When an O atom (bonded to 1 In, 1 Ga and 1 Zn; 2.75 Å from the defect) at an O vacancy holding two H (charge 0; as two H on metals; the missing O was bonded to 3 In and 1 Zn; nearest metals Zn at 1.9 Å, In at 2.2 Å, In at 2.2 Å, In at 2.3 Å and Zn at 3.0 Å) in a-InGaZnO$_{4}$ is calculated with r2SCAN (remark: such values missed their lab check; a learned potential made the glass; the sign means little, as η is near 1), the oxygen-17 quadrupolar coupling C_Q is 3.87 MHz and the EFG tensor asymmetry is 0.91.